DFT results

crystal & space group & theory & WF [eV] \\
\hline
(210)-oriented intermetallic CaAgZn surface & Pnma & r²SCAN & 3.2 \\